Relaxed structures from a DFT study of a Ge dangling bond (backed by two Si and one Ge) near the interface of SiO2 on relaxed Si0.5Ge0.5(001)

They can include metastable forms and reference structures, such as a clean host or a free molecule. Learned potentials proposed many of the starting structures, and made any amorphous part.

A reaction's end (Ge47H6O73Si89), relaxed in HSE06:
215
Lattice="11.1006 0 0 0 11.1006 0 0.0499 0.6202 30.3851" pbc="T T T"
O 10.467 5.475 0.156
O 10.972 0.4 0.338
O 5.36 9.183 0.429
Ge 6.644 1.153 0.531
Ge 1.693 7.306 0.508
O 3.537 10.966 0.459
Si 4.695 4.79 0.735
Si 0.968 1.507 0.843
Si 6.613 6.299 0.774
Si 9.945 10.3 0.78
Si 9.513 4.43 0.949
Si 5.848 8.305 1.727
Si 2.716 0.333 1.831
Ge 5.636 2.928 1.925
Si 2.854 5.736 1.913
Ge 0.109 8.581 1.918
Si 8.243 0.155 2.044
Ge 10.962 3.033 2.172
Si 8.198 5.659 2.349
Ge 4.235 7.187 3.248
Ge 4.132 1.596 3.303
Si 1.459 4.385 3.339
Si 6.989 9.741 3.304
Si 1.536 9.904 3.302
Ge 9.741 7.193 3.357
Ge 9.582 1.554 3.49
Si 6.939 4.165 3.561
Ge 5.541 11.181 4.646
Ge 0.041 0.118 4.709
Si 2.792 2.994 4.725
Ge 0.036 5.729 4.731
Ge 5.514 5.678 4.745
Si 2.859 8.541 4.705
Si 8.374 8.529 4.775
Si 8.32 2.919 4.944
Ge 1.436 1.562 6.103
Ge 1.467 7.135 6.104
Ge 6.999 7.077 6.111
Si 4.165 9.886 6.12
Si 9.731 9.885 6.144
Ge 6.928 1.457 6.169
Si 4.117 4.338 6.152
Si 9.736 4.352 6.161
Ge 0.044 2.974 7.519
Ge 5.546 2.953 7.515
Si 2.77 5.698 7.52
Si 8.35 5.687 7.525
Ge 0.042 8.525 7.523
Ge 5.588 8.524 7.491
Si 2.796 11.241 7.497
Si 8.352 11.209 7.533
Ge 4.136 1.548 8.914
Ge 9.715 1.548 8.893
Si 1.434 4.334 8.913
Si 6.991 4.311 8.896
Ge 4.157 7.109 8.878
Ge 9.704 7.104 8.906
Si 1.453 9.888 8.911
Si 6.99 9.867 8.906
Si 2.795 2.98 10.288
Si 8.363 2.958 10.274
Ge 5.564 5.685 10.265
Ge 11.106 5.668 10.291
Si 2.809 8.51 10.285
Si 8.327 8.514 10.281
Ge 0.038 11.247 10.301
Ge 5.587 11.245 10.291
Si 9.69 9.871 11.639
Ge 1.454 1.588 11.702
Ge 7.013 1.575 11.69
Si 4.153 4.336 11.663
Si 9.7 4.302 11.681
Ge 1.442 7.07 11.666
Ge 6.965 7.103 11.672
Si 4.177 9.872 11.659
Si 8.323 5.667 13.023
Ge 11.073 8.477 12.991
Si 2.852 11.252 13.027
Ge 0.032 3 13.112
Ge 5.606 3.045 13.052
Si 2.78 5.64 13.078
Ge 5.541 8.503 13.085
Si 8.376 11.234 13.053
Si 1.398 9.876 14.267
Ge 4.262 1.572 14.414
Ge 9.706 7.002 14.412
Si 7.033 9.843 14.411
Ge 9.707 1.569 14.469
Si 6.95 4.446 14.497
Ge 4.077 7.083 14.47
Si 1.454 4.319 14.558
Si 2.621 8.514 15.726
Si 8.325 3.033 15.791
Si 8.383 8.463 15.771
Ge 0.089 11.211 15.764
Ge 5.721 11.243 15.806
Si 2.822 2.855 15.871
Ge 5.535 5.832 15.95
Ge 0.053 5.74 15.958
Si 10.193 9.409 16.948
Ge 3.754 10.25 16.853
Si 2.018 0.842 16.963
Si 7.141 1.568 17.149
Si 0.829 7.754 17.094
Si 4.231 4.239 17.197
Ge 9.828 4.144 17.313
Si 6.961 7.316 17.279
H 10.816 3.066 17.782
O 8.376 0.941 18.06
O 7.669 6.199 18.214
O 3.303 5.075 18.307
O 6.38 8.437 18.341
H 3.943 9.861 18.314
Si 5.482 2.622 18.388
O 9.789 9.852 18.487
O 1.836 0.744 18.623
O 1.044 7.641 18.744
O 4.344 1.515 18.808
Si 8.81 5.435 19.057
Si 8.907 11.011 19.185
O 0.895 5.151 19.437
Si 2.906 1.538 19.544
Si 2.39 4.581 19.55
O 2.281 3.004 19.585
O 9.849 6.555 19.62
O 6.097 3.164 19.784
Si 0.35 6.63 19.799
Si 6.546 9.112 19.806
O 7.571 10.352 19.82
O 9.831 0.67 20.294
O 8.092 4.747 20.345
O 5.098 9.639 20.336
Si 6.636 4.239 20.837
O 5.566 5.447 20.911
O 7.078 8.036 20.909
O 3.141 1.039 21.046
O 2.987 5.032 20.968
O 3.874 7.461 21.109
O 0.735 6.985 21.32
Si 4.172 5.938 21.541
Si 4.303 8.945 21.573
Si 10.386 11.385 21.773
O 2.997 9.759 22.033
O 9.957 9.842 21.955
O 0.883 11.453 22.044
O 6.749 3.495 22.25
Si 2.48 11.287 22.235
Si 6.833 8.047 22.512
O 5.396 8.771 22.777
O 9.653 1.203 22.87
Si 0.499 6.77 22.896
O 6.855 6.536 23.062
O 4.133 5.792 23.15
O 11.032 5.319 23.313
O 7.975 8.835 23.304
Si 9.56 9.067 23.304
O 10.449 7.754 23.389
O 3.012 0.664 23.683
O 1.881 7.033 23.704
Si 6.428 3.084 23.77
O 5.029 2.31 23.923
Si 9.13 1.905 24.221
O 7.528 2.011 24.233
O 9.733 3.375 24.253
Si 3.178 6.304 24.348
Si 10.068 4.898 24.545
Si 7.132 5.929 24.539
O 6.463 4.455 24.648
O 9.887 9.913 24.594
O 8.726 5.782 24.69
Si 3.964 1.425 24.752
O 2.75 5.048 25.249
O 3.939 7.381 25.274
O 9.549 1.142 25.574
O 3.049 2.466 25.571
O 6.52 6.976 25.62
H 1.352 8.237 25.564
O 4.666 11.531 25.836
O 10.849 5.031 25.946
Si 10.163 10.786 25.88
O 0.655 10.929 26.077
Si 3.135 3.891 26.3
Si 5.17 7.569 26.318
O 0.834 8.167 26.366
H 0.958 7.27 26.688
O 5.225 9.128 26.75
O 4.576 4.158 26.972
Si 4.482 10.531 27.116
O 9.485 10.116 27.185
O 2.897 10.3 27.315
O 2.12 3.901 27.53
Si 10.576 4.983 27.528
Si 1.446 10.954 27.482
O 4.934 6.678 27.646
O 1.505 1.398 27.913
O 9.08 5.496 27.864
O 10.806 3.478 28.112
Si 5.13 5.14 28.125
O 0.53 6.033 28.198
O 6.671 4.695 28.297
Si 1.206 2.894 28.377
O 5.014 11.127 28.545
Si 10.16 9.66 28.578
O 0.604 10.164 28.609
O 10.179 8.081 28.858
Si 7.947 5.368 29.006
Si 0.154 7.014 29.444
O 4.384 5.003 29.553
H 7.41 2.285 29.673
O 7.43 6.772 29.67
O 9.335 10.363 29.777
O 1.572 2.97 29.94
O 8.553 4.421 30.19
Si 5.046 11.254 30.185
H 2.774 8.909 30.345

A reaction's end (Ge47H6O73Si89), relaxed in HSE06:
215
Lattice="11.1006 0 0 0 11.1006 0 0.0499 0.6202 30.3851" pbc="T T T"
O 10.404 5.54 0.14
H 1.454 10.085 0.099
O 10.921 0.404 0.364
O 5.575 9.242 0.395
Ge 6.749 1.178 0.512
Ge 1.673 7.143 0.501
O 3.757 11.062 0.578
Si 0.983 1.471 0.808
Si 4.71 4.771 0.761
Si 6.617 6.295 0.785
Si 9.945 10.264 0.811
Si 9.511 4.443 0.939
Si 5.872 8.315 1.711
Si 2.77 0.357 1.847
Ge 5.682 2.912 1.923
Ge 0.168 8.562 1.916
Si 2.857 5.659 1.966
Si 8.259 0.133 2.074
Ge 10.995 3.033 2.127
Si 8.21 5.659 2.359
Ge 4.228 7.201 3.224
Ge 4.159 1.618 3.328
Si 6.99 9.728 3.327
Si 1.572 9.913 3.303
Si 1.461 4.344 3.382
Ge 9.769 7.189 3.358
Ge 9.615 1.56 3.472
Si 6.95 4.167 3.568
Ge 0.06 0.118 4.704
Ge 0.042 5.718 4.746
Ge 5.515 5.688 4.734
Si 2.87 8.54 4.713
Ge 5.548 11.177 4.661
Si 2.812 2.984 4.764
Si 8.395 8.523 4.782
Si 8.341 2.914 4.937
Ge 1.452 1.543 6.121
Ge 1.478 7.13 6.11
Ge 7.011 7.07 6.111
Si 4.176 9.879 6.134
Si 9.747 9.886 6.145
Ge 6.947 1.454 6.17
Si 9.744 4.342 6.173
Si 4.132 4.351 6.165
Ge 0.057 2.964 7.527
Ge 5.562 2.954 7.517
Si 2.78 5.701 7.533
Si 8.355 5.679 7.531
Ge 0.053 8.523 7.527
Ge 5.603 8.517 7.497
Si 2.807 11.227 7.516
Si 8.365 11.205 7.538
Ge 4.147 1.548 8.917
Ge 9.724 1.543 8.902
Si 1.442 4.33 8.92
Si 6.999 4.307 8.906
Ge 4.169 7.11 8.889
Ge 9.709 7.102 8.908
Si 1.459 9.88 8.925
Si 7 9.864 8.912
Si 2.803 2.977 10.295
Si 8.37 2.953 10.283
Ge 5.57 5.68 10.274
Ge 11.108 5.664 10.296
Si 2.817 8.506 10.296
Si 8.334 8.51 10.288
Ge 0.044 11.241 10.311
Ge 5.595 11.242 10.295
Si 9.693 9.867 11.648
Ge 1.459 1.586 11.709
Ge 7.017 1.571 11.697
Si 4.158 4.333 11.673
Si 9.704 4.299 11.691
Ge 1.446 7.064 11.67
Ge 6.971 7.098 11.68
Si 4.182 9.873 11.667
Si 8.322 5.66 13.035
Ge 11.078 8.472 12.995
Si 2.855 11.252 13.037
Ge 0.036 2.997 13.121
Ge 5.609 3.039 13.061
Si 2.78 5.635 13.085
Ge 5.544 8.5 13.089
Si 8.378 11.231 13.06
Si 1.399 9.874 14.272
Ge 4.261 1.574 14.426
Ge 9.712 6.995 14.415
Si 7.033 9.839 14.415
Ge 9.706 1.568 14.477
Si 6.946 4.437 14.513
Ge 4.074 7.083 14.473
Si 1.457 4.315 14.57
Si 2.619 8.513 15.733
Si 8.323 3.025 15.809
Si 8.385 8.455 15.766
Ge 0.087 11.208 15.767
Ge 5.715 11.235 15.81
Si 2.825 2.858 15.891
Ge 0.053 5.735 15.968
Ge 5.518 5.826 15.958
Si 10.189 9.402 16.946
Ge 3.748 10.25 16.861
Si 2.013 0.842 16.968
Si 0.826 7.751 17.098
Si 7.125 1.559 17.157
Si 4.216 4.251 17.238
Ge 9.825 4.145 17.329
Si 6.955 7.305 17.262
H 10.813 3.072 17.808
O 8.34 0.916 18.083
O 7.652 6.19 18.208
O 6.37 8.437 18.31
H 3.938 9.869 18.323
Si 5.479 2.627 18.407
O 3.271 5.065 18.354
O 9.783 9.84 18.485
O 1.822 0.744 18.628
O 1.035 7.651 18.748
O 4.315 1.545 18.816
Si 8.798 5.446 19.061
Si 8.893 10.985 19.194
O 0.87 5.185 19.515
Si 2.878 1.547 19.555
O 2.221 3.002 19.616
Si 2.353 4.58 19.599
O 9.824 6.585 19.611
O 6.14 3.114 19.804
Si 0.321 6.675 19.823
Si 6.533 9.073 19.79
O 7.578 10.297 19.845
O 9.828 0.651 20.29
O 5.088 9.604 20.322
O 8.085 4.763 20.354
Si 6.65 4.207 20.855
O 5.534 5.372 20.929
O 7.031 7.951 20.863
O 3.139 1.03 21.047
O 2.956 5.004 21.025
O 3.873 7.418 21.112
O 0.655 7.112 21.337
Si 4.16 5.899 21.576
Si 4.298 8.909 21.561
Si 10.394 11.386 21.769
O 3.003 9.737 22.023
O 9.924 9.862 21.988
O 0.892 11.417 22.035
Si 2.489 11.263 22.23
O 6.81 3.468 22.268
Si 6.804 7.957 22.468
O 5.399 8.731 22.759
O 9.706 1.245 22.855
Si 0.501 6.876 22.922
O 6.786 6.458 23.051
O 4.142 5.778 23.187
O 7.985 8.684 23.237
O 10.972 5.437 23.282
Si 9.518 9.093 23.334
O 10.573 7.923 23.561
O 3.028 0.645 23.676
O 1.915 7.043 23.669
Si 6.477 3.044 23.783
O 5.076 2.267 23.896
O 9.678 3.458 24.147
Si 9.183 1.95 24.203
O 7.575 1.968 24.266
Si 3.165 6.309 24.363
Si 10.031 4.962 24.505
Si 7.1 5.908 24.542
O 9.551 10.021 24.614
Si 3.993 1.411 24.729
O 6.498 4.406 24.677
O 8.7 5.854 24.686
O 2.717 5.046 25.246
O 3.913 7.38 25.307
O 3.09 2.467 25.538
O 9.723 1.264 25.564
O 6.48 6.948 25.626
O 4.692 11.528 25.825
O 10.812 5.024 25.907
Si 10.101 10.825 25.855
O 0.611 10.671 25.959
Si 3.116 3.887 26.282
Si 5.149 7.567 26.333
O 5.218 9.127 26.768
O 4.535 4.189 26.987
Si 4.486 10.542 27.108
O 9.421 10.217 27.195
O 2.888 10.315 27.258
Si 1.399 10.889 27.357
O 2.071 3.833 27.482
Si 10.542 4.983 27.487
O 1.298 1.347 27.712
O 4.907 6.702 27.684
O 9.046 5.503 27.835
O 10.746 3.477 28.079
Si 5.101 5.153 28.147
O 0.501 6.009 28.166
Si 1.124 2.829 28.289
O 6.642 4.703 28.311
Si 10.115 9.66 28.545
O 0.584 10.057 28.473
O 5 11.146 28.537
O 10.134 8.066 28.746
Si 7.932 5.378 28.997
H 3.395 8.193 29.34
Si 0.1 7.005 29.375
O 4.36 5.015 29.577
H 7.589 2.326 29.711
O 7.418 6.779 29.67
O 1.564 2.82 29.833
O 9.355 10.328 29.796
O 8.557 4.437 30.174
O 3.16 8.601 30.178
Si 5.17 11.291 30.174
H 2.162 10.385 30.364
